compound & case & method & remark & segregation energy from a substitutional site in bulk CuAl2 (negative if bound) (most stable site) [eV] \\
\hline
Zn on the Al sublattice at the Σ5 (310)[001] symmetric tilt GB of θ-phase CuAl$_2$ & 1 solute atom per 0.91 nm² & DFT-r2SCAN & not checked against measurements & -0.23 \\